Task: estimate the PBEsol result for Zn_Tl in tetragonal Tl2MnSnTe4 (I-42m) (1-in-8 replacement) (remark: not the ground state).
Answer: net spin magnetisation per cell 19.04 μ_B and highest spin moment of any atom 4.205 μ_B